Within r2SCAN meta-GGA, Ni₂CaGeSi [P4/nmm, No. 129] (in the CaPt₂GeSi lattice) is found to have a density of states within about 0.2 eV of the Fermi level of 0.579 states/eV per atom. Within r²SCAN+SOC, Pb₂GeTe₄ [P2₁/m, No. 11] is found to have a density of states within about 0.4 eV of the Fermi level of 0.246 states/eV per atom.